## Zr(NEtMe)4 adsorbed on amorphous SiO2 with 4.1 OH per nm², coverage 0.69 per nm², reacted: ZrC12H34N4 (with H2 from the surface, on O)
RPBE-D3//r²SCAN+rVV10 results
remark: the same calculation in r2SCAN+rVV10 missed its lab check; one small patch, and a learned potential made the glass; the surface is metastable, as it has a lower form; other products may be lower
adsorption energy of the reacted state relative to the gas-phase molecule (negative if exothermic): -3.33 eV